Q: What does PBEsol give for RuTiCa4O8 in #65?
A: The net magnetization is 0.14 μB/atom.

Q: What does WC give for NiCo3 in #187 (-0.5% (0001) biaxial strain)?
A: The net magnetization is 1.38 μB/atom.